Formula  Symmetry  System  Method  Remark  Result
SiGe  P63/mmc  -  GFN1-xTB (tight binding)  -  density of states within about 0.2 eV of the Fermi level 0.463 states/eV per atom; mean Fermi velocity 6.431 10⁵ m/s; energy relative to the I-4m2 structure -52.74 meV/atom
monoclinic AuAlO3  C2/c  on the lattice of AuGaO3  DFT-PBE  -  calculated smallest direct gap 1.783 eV
orthorhombic ScPb2TaO6  Pmm2  -1% uniaxial strain along [100]  DFT-r2SCAN  doubtful  hole mass (harmonic mean over directions) 0.554 m_e
LaBiN2Br2  Pmm2  -  PBE+D3(BJ)  -  formation energy -0.52 eV/atom